First-principles data

Crystal & Symmetry & Case & Functional & Remark & Result \\
\hline
Ge6SnSe8 & R-3 & +1.2% shear strain between [1-100] and [0001] & LAK & - & me* 0.63 m_0 \\
inverse spinel magnesium orthotitanate & #74 & (010)-plane biaxial strain: +3%, cell clamped out of plane & GGA-PBEsol & - & calculated Eg^dir 2.479 eV \\
hexagonal silicon pyrophosphate & #176 & (0001)-plane biaxial strain: +2%, cell clamped out of plane & WC & doubtful & hole effective mass (harmonic mean over directions) 1.792 m_0 \\
Ta3W2Mo3 & Pmmm & +2% biaxial strain in the (001) plane, other dimensions held & GGA-PBEsol & - & calculated E_gap 0.0 eV \\